Computed values

Compound, System, Functional, Remark, "FM slab spin moment difference, coated minus uncoated [μB per molecule]"
adsorbate-free Ni(111) surface, "ordered monolayer of the sulfonic acid C6H6O3S (R-SO3H → RSO3* + ½ H2, R = phenyl), surface density 4.81 molecules per nm², 2 in each cell", optB88-vdW on rev-vdW-DF2 geometries, not checked against measurements; uncertain by about 0.2 μB, 0.3
adsorbate-free Co(0001) surface, "ordered monolayer of the carboxylic acid C11H5F17O2 (R-COOH → RCOO* + ½ H2, R = 1H,1H,2H,2H-perfluorodecyl), surface density 3.81 molecules per nm², 2 in each cell", BEEF-vdW on rev-vdW-DF2 geometries, not checked against measurements; uncertain by about 0.2 μB, -0.1